Calculated properties

methylated silica glass (SiCOH) with equal numbers of methyl groups and Si atoms (simulation cell Si$_{22}$C$_{22}$O$_{33}$H$_{66}$), reaction Si-CH3 + HF → Si-F + CH4 of one molecule with one Si-CH3 bond, one bond chosen for product stability, 1.85 Å long, coordination 3 O + 1 C at the attacked Si and 3 H + 1 Si at the leaving C, angles to the bond at that C 110°, 110°, 113° | transition-state theory on r2SCAN+rVV10 (remark: not checked against measurements; the glass is a bond-switching model; may be several orders of magnitude too high; no tunnelling or back reaction) | intrinsic rate constant at 25 °C with the molecule in place at the bond (log10 of the value in s⁻¹) -17.6 | log10 of the reaction rate per bond in s⁻¹ at 25 °C, in equilibrium with the gas at 1 bar -19.3
Si$_{2}$/Mo(321) | rev-vdW-DF2 (remark: an adsorbate's atoms are at most weakly bonded to each other) | shortest adsorbate-to-substrate Si–Mo bond distance 2.53 angstrom | Si–Si bond length in the adsorbate 2.65 angstrom